First-principles data

MnLaAs, (100) slab, about 8 Å thick (on the ordered crystal's own axes) by PBE+U => net moment 0.54 μB/atom